DFT results

crystal; space group; system; functional; remark; result
Ce-substituted Hf0.25Zr0.75O2 with the tetragonal P42/nmc structure and an Ce cation fraction of 3.12%; -; σ = 0, single SQS configuration, Zr24Hf7CeO64; HSE06 on r2SCAN+rVV10 geometries; not checked against measurements; calculated bandgap energy (counting any defect levels) 4.3 eV
fluorinated wurtzite ZnO(10-10) with 11.9 F/nm²; -; reaction Zn(NH2)* + F* → Zn vacancy + ZnF(NH2)(g) at a top Zn atom (originally bonded to 4 F and 1 O), 1.34 nm² slab cell; RPBE//r2SCAN+rVV10; "not checked against measurements; the surface is metastable, as it has a lower form"; energy required for desorption of the etch product 1.84 eV
gaseous Sc(OAc)3; -; -; PBE0-D3(BJ); -; "permanent electric dipole moment 0.17 D; E_HOMO -8.57 eV; calculated HOMO-LUMO separation 7.72 eV; zero-point vibrational energy 404.9 kJ/mol; absolute entropy at 298 K (standard state) 548 J/(mol K); harmonic vibrational frequency of the most intense IR band 1524 cm-1"
CoSi2; Fm-3m; Al replacing Si; r2SCAN; -; "net Bader charge of aluminum 2.20 e; μ(Al) 0.0 μB; defect relaxation volume 3.1 Å³; d_min(Al-Co) 2.37 Å; d_min(Al-Si) 2.66 Å"
bare Ru(0001) versus amorphous SiO2 with 4.1 OH per nm²; -; "initial uptake of tricarbonyl(trimethylenemethane)ruthenium after the inhibitor butylamine (100 Pa; a layer with a one-molecule gap in each cell wherever it stays), precursor at 10 Pa"; transition-state theory on optB88-vdW//r2SCAN+rVV10 (no better than guessing on published processes); "r2SCAN+rVV10 missed its lab check on sticking probabilities; first steps on ideal surfaces, not a film's selectivity; one patch of a glass that a learned potential made; the limits are for a further step that takes 1 s or no time; the reference surface relaxed to a lower form; the slab has a lower form; this approach missed its lab check on selectivity; uptake on Ru(0001) may be too high"; "lower limit of log_10[R_uptake(Ru(0001))/R_uptake(SiO2)] at 250 °C 4.7; lower limit of log_10[R_uptake(Ru(0001))/R_uptake(SiO2)] at 350 °C 4.8; upper end of the range of log10(rate on Ru(0001) / rate on SiO2) for uptake at 250 °C 6.9; upper end of the range of log10(rate on Ru(0001) / rate on SiO2) for uptake at 350 °C 8.7"
gaseous Co(SiH3)⁺; -; quartet, cation of: (silyl)cobalt; B2GP-PLYP-D3(BJ)//ωB97X-D3(BJ); the doublet is spin-contaminated, so the true gap may differ much; ΔEel(quartet → doublet) 0.17 eV
Al-doped polar orthorhombic Hf0.5Zr0.5O2 (Pca2₁) with Al on 6.25% of cation sites and charge-compensating vacancies on 1.56% of O sites; -; εxx = εyy = 0% referred to the polar phase's (111) plane, this phase's own lowest-energy orientation, one SQS realization, Hf15Zr15Al2O63; HSE06 on r2SCAN+rVV10 geometries; not checked against measurements; total energy relative to the ferroelectric orthorhombic (Pca2_1) film 0.0 meV per formula unit
Mg at the Σ9 (221)[1-10] symmetric tilt grain boundary in fcc Cu; -; one solute atom per 0.77 nm²; PBEsol; only its sign in r2SCAN was checked against measurements; effect of solute on work of separation, per solute atom, Rice-Wang (positive = cohesion-enhancing, negative = embrittling), ground-state solute site on either fracture surface -0.46 eV
the aqueous cleavage of the Si-O bond of Si(C3H7)(OH)2-OSiH3 (a cluster model of a low-k film or a silane's monolayer) by F⁻; -; 3 further explicit waters, etchant at 1 mol/L, associative path; ωB97M-V/SMD//B3LYP-D4; this method missed its lab check; "ΔG(separated reactants → reactant complex) at 25 °C 23.3 kJ/mol; ΔG‡(TS1) vs. separated reactants (Si–F formation, 25 °C) 59.4 kJ/mol; Gibbs energy of the addition intermediate at 25 °C measured from the isolated reactants 44.3 kJ/mol; ΔG of TS2 vs. separated reactants (Si–O cleavage, 25 °C) 65.8 kJ/mol; relative free energy of the product complex (PC) at 25 °C, with the sum of the isolated reactants set to zero 36.9 kJ/mol"
gaseous V(OiPr)3; -; name: triisopropoxovanadium; binary-encounter-Bethe (BEB) theory on Hartree-Fock orbitals with an ωB97M-V threshold; "not checked against measurements; Hartree-Fock's electronic state may differ from DFT's"; "total electron ionization cross section at 8 eV 0.0589 Å²; total electron ionization cross section at 10 eV 0.237 Å²; total electron ionization cross section at 12 eV 0.538 Å²; total electron ionization cross section at 15 eV 2.45 Å²; total electron ionization cross section at 20 eV 8.66 Å²; total electron ionization cross section at 30 eV 18.7 Å²"
reaction Rh(acac)(CO)2* + O* → Rh(CH3C(O)CHC(CH2)O)(CO)2* + OH* on Rh(211); -; acac: acetylacetonate; r2SCAN+rVV10//rev-vdW-DF2; "this method puts whole depositions too far uphill; the slab's lower magnetic state isn't used"; ΔEr (each adsorbed species calculated separately) -0.54 eV
Si4O5N2 on Si(001); -; Si dangling bond (backed by three Si, a model of the Pb1 centre) near the interface, 1.0 Å into the Si from interface 2, total charge 0, reaction: Si-H + H′2 → Si-H′ + HH′; RPBE; "one path at one site in one model; an end point may not be fully relaxed; the same calculation in HSE06 missed its lab check"; "energy of the reaction's starting structure, taking the isolated uncharged passivated site plus H2 in vacuum as zero 0.78 eV; ETS − [E(neutral passivated site) + E(H2, gas)] 3.82 eV; E_final − [E(isolated neutral passivated site) + E(H2, gas)] 0.78 eV"
θ-CuAl2 asymmetric 31° (-5 -3 4)/(-3 2 1) GB with interstitial O; -; site 1 of 88, sorted from most to least stable with an ML potential, 0.91 solute atoms nm⁻²; LAK + Landauer transport; the same calculation in r2SCAN missed its lab check on pure metals' clean boundaries; "segregation-induced change in GB specific resistance 0.063 fΩ m²; areal resistance 1.10 fΩ m²; mean reflection coefficient for electrons arriving from the (-5 -3 4) grain 51.2 %; mean reflection coefficient for electrons arriving from the (-3 2 1) grain 49.7 %; area-normalized Landauer conductance 0.4600 ×10¹⁵ S/m²"
bare RuAl(110); -; adsorbed atomic O, coverage 1.00 per nm²; r2SCAN on r2SCAN+rVV10 geometries; -; work function with the adsorbate present 4.88 eV
the gas-phase dissociative electron attachment e⁻ + SiH3CH2SiH2Me → SiH3CH2SiH2 + CH3⁻; -; parent molecule: 1,3-disilabutane; PBE0-D3(BJ)//ωB97X-D3(BJ); not checked against measurements; thermochemical threshold at 0 K 3.73 eV
gas-phase ion-pair formation e⁻ + SnMe3(iPr) → SnMe2(iPr)⁺ + CH3⁻ + e⁻; -; -; r2SCAN-D4//ωB97X-D3(BJ); not checked against measurements; thermochemical threshold at 0 K 9.09 eV